DFT results

| compound | space group | theory | lattice constant a [Å] | lattice constant c [Å] | density [g/cm³] | mean distance to the nearest neighbour [Å] |
|---|---|---|---|---|---|---|
| ordered CoGe0.25Si0.75 | No. 146 | DFT (PBEsol) | 6.271 | 7.733 | 7.427 | 2.320 |